DFT results

Crystal; Space group; System; Method; Result
InGaAl2AsP2Sb; Pm; (2,2) superlattice; DFT-PBEsol; "mean bond length at the In site for 4-fold coordination 2.603 angstrom; mean bond length at the Ga site for 4-fold coordination 2.479 angstrom"
InGaAl2As3Sb; P1; (1,1) superlattice; DFT-PBEsol; mean bond length at the In site for 4-fold coordination 2.665 angstrom